Task: estimate the r2SCAN meta-GGA result for B2 Ca1 Os2 (space group Fddd).
Answer: volume 14.7 Å³/atom

Q: What does r2SCAN+U+rVV10 give for Li2Mo2O7 (space group P-1)?
A: The volume is 11.3 Å³/atom.